Calculated properties

(101) NaCdSb surface (space group Pnma), terminated by NaSb over Na; r2SCAN+rVV10; Sb surface-atom displacement along the outward normal, referenced to the slab center 0.19 Å; Na surface-atom displacement along the outward normal, referenced to the slab center 0.23 Å
(100) Sr2ZnO3 surface (space group Pnma), terminated by O over Sr; r2SCAN; O surface-atom displacement along the outward normal, referenced to the slab center -0.40 Å
(001) TaNb4Se2S2 surface (space group C2/m), terminated by Se over Nb; r2SCAN; Se surface-atom displacement along the outward normal, referenced to the slab center 0.03 Å
Sc4Pd2AuZn (space group R-3m), (01-18) surface, ending in Pd over Sc4AuZn; r2SCAN; Pd surface-atom displacement along the outward normal, referenced to the slab center -0.40 Å
CaZrSiO5 (space group C2/c), (110) surface, ending in O over CaSiO, O and O; r2SCAN; O surface-atom displacement along the outward normal, referenced to the slab center -0.17 Å
(01-12) rhombohedral copper scandium oxide surface, terminated by O over CuSc; r2SCAN; O surface-atom displacement along the outward normal, referenced to the slab center -0.10 Å
(100) MgCu2-type HfMo2 surface, terminated by a half-occupied layer of Mo over Hf; r2SCAN; Mo surface-atom displacement along the outward normal, referenced to the slab center -0.20 Å
(011) La2SnO2S3 surface (space group Pnma), terminated by La over S; r2SCAN; La surface-atom displacement along the outward normal, referenced to the slab center -0.44 Å
InSiTe3 (space group P-31m), (0001) surface, ending in 3 Te over Si; r2SCAN+rVV10; Te surface-atom displacement along the outward normal, referenced to the slab center 0.00 Å
(110) CaCr2Al20 surface (space group Fd-3m), terminated by a half-occupied layer of CrAl over 2 Al; r2SCAN; Al surface-atom displacement along the outward normal, referenced to the slab center -0.29 Å; Cr surface-atom displacement along the outward normal, referenced to the slab center 0.00 Å
(100) BaCaZnP2 surface (space group Cmc21), terminated by BaCaZnP2 over BaCaZnP2; r2SCAN+rVV10; Ca surface-atom displacement along the outward normal, referenced to the slab center -0.22 Å; Ba surface-atom displacement along the outward normal, referenced to the slab center 0.11 Å; Zn surface-atom displacement along the outward normal, referenced to the slab center -0.24 Å
(100) YNiC2 surface (space group Amm2), terminated by a half-occupied layer of Y over NiC2; r2SCAN; Y surface-atom displacement along the outward normal, referenced to the slab center -0.24 Å
BiPtTe (space group P213), (110) surface, ending in half a plane of Te over BiPt2Te; r2SCAN+rVV10; Te surface-atom displacement along the outward normal, referenced to the slab center -0.11 Å
(100) beta-calcium tetraborate surface, terminated by a half-occupied layer of CaO over B; r2SCAN; O surface-atom displacement along the outward normal, referenced to the slab center 0.16 Å; Ca surface-atom displacement along the outward normal, referenced to the slab center -0.18 Å
(10-1) AgBiP2S6 surface (space group P-1), terminated by S over S, S, S and AgBi; r2SCAN+rVV10; S surface-atom displacement along the outward normal, referenced to the slab center -0.06 Å
Ge(SO3)2 (space group P21/c), (001) surface, ending in half a plane of O over S, O, O, Ge, O, O, S and 2 O; r2SCAN; O surface-atom displacement along the outward normal, referenced to the slab center 0.29 Å
PtCu2Zn (space group P4/mmm), (111) surface, ending in PtCu2Zn over PtCu2Zn; r2SCAN; Pt surface-atom displacement along the outward normal, referenced to the slab center -0.09 Å; Cu surface-atom displacement along the outward normal, referenced to the slab center -0.02 Å; Zn surface-atom displacement along the outward normal, referenced to the slab center 0.07 Å
(11-20) La3NiWO6S3 surface (space group P63/m), terminated by a half-occupied layer of La over S; r2SCAN; La surface-atom displacement along the outward normal, referenced to the slab center -0.40 Å
(210) Y3AlC3 surface (space group Pmma), terminated by Y3AlC3 over Y3AlC3; r2SCAN+rVV10; Y surface-atom displacement along the outward normal, referenced to the slab center -0.06 Å; Al surface-atom displacement along the outward normal, referenced to the slab center -0.10 Å
MgIn2S4 (space group Fd-3m), (110) surface, ending in half a plane of S over half a plane of In, half a plane of S and MgInS2; r2SCAN; S surface-atom displacement along the outward normal, referenced to the slab center 0.15 Å
(01-12) CoNi4 surface (space group R-3m), terminated by Ni over Ni and Co; r2SCAN; Ni surface-atom displacement along the outward normal, referenced to the slab center -0.11 Å
(110) inverse Heusler Fe2NiSi surface, terminated by Fe2NiSi over Fe2NiSi; r2SCAN; Fe surface-atom displacement along the outward normal, referenced to the slab center 0.02 Å; Ni surface-atom displacement along the outward normal, referenced to the slab center -0.10 Å; Si surface-atom displacement along the outward normal, referenced to the slab center -0.02 Å
(100) Ba2Sn surface (space group Pnma), terminated by Ba over Ba and 2 Sn; r2SCAN; Ba surface-atom displacement along the outward normal, referenced to the slab center -0.40 Å
(11-20) 2H-zinc monoselenide surface, terminated by ZnSe over ZnSe; r2SCAN; Zn surface-atom displacement along the outward normal, referenced to the slab center -0.49 Å; Se surface-atom displacement along the outward normal, referenced to the slab center 0.14 Å
(120) Ca5Al2Bi6 surface (space group Pbam), terminated by a half-occupied layer of Ca over CaBi; r2SCAN+rVV10; Ca surface-atom displacement along the outward normal, referenced to the slab center -0.44 Å
(111) L12 Fe3Ga surface, terminated by Fe3Ga over Fe3Ga; r2SCAN; Fe surface-atom displacement along the outward normal, referenced to the slab center -0.06 Å; Ga surface-atom displacement along the outward normal, referenced to the slab center 0.28 Å
(101) Mg4MnO5 surface (space group C2/m), terminated by Mg4MnO5 over Mg4MnO5; r2SCAN+U; O surface-atom displacement along the outward normal, referenced to the slab center 0.01 Å; Mg surface-atom displacement along the outward normal, referenced to the slab center -0.05 Å; Mn surface-atom displacement along the outward normal, referenced to the slab center 0.06 Å
(010) La2Te5 surface (space group Cmcm), terminated by 2 Te over La; r2SCAN+rVV10; Te surface-atom displacement along the outward normal, referenced to the slab center 0.00 Å
(100) BiSbS3 surface (space group Pnma), terminated by S over Sb; r2SCAN+rVV10; S surface-atom displacement along the outward normal, referenced to the slab center 0.09 Å
YSc5In6 (space group Immm), (123) surface, ending in YSc5In6 over YSc5In6; r2SCAN; In surface-atom displacement along the outward normal, referenced to the slab center 0.06 Å; Sc surface-atom displacement along the outward normal, referenced to the slab center -0.06 Å; Y surface-atom displacement along the outward normal, referenced to the slab center 0.14 Å
ScSi (scandium monosilicide) (space group Pnma), (210) surface, terminated by Si over Sc; r2SCAN; Si surface-atom displacement along the outward normal, referenced to the slab center 0.07 Å
(110) Sc2Ir5SiB2 surface (space group P4/mbm), terminated by a half-occupied layer of Si over ScIr2; r2SCAN; Si surface-atom displacement along the outward normal, referenced to the slab center -0.21 Å